DFT results

VWAuPt in Pmmm / revTPSS / calculated band-gap energy 0.0 eV
Cs2SeF2Cl4 in I4/mmm / PBEsol / orientationally averaged electronic relative permittivity εr,∞ 3.065 / n_avg (long-wavelength limit, mean over directions) 1.751 / ne − no -0.207
Ni2SnPbO6 in R3 / r2SCAN / ΔEf -1.3 eV per atom
MgRh2PtB in P4/mmm / AM05 / V/N 14 Å3/atom
BaTl2As2 in R-3m / PBEsol / ΔEf -0.4 eV per atom
ScZr3O in Pm-3m / LDA / bulk modulus 134 GPa
WNi2Al3 in P4/mmm / PET-OMat-S (machine-learned potential) / bulk modulus 173 GPa
Cu2ZnI4 in P-42m / LDA / bulk modulus 33 GPa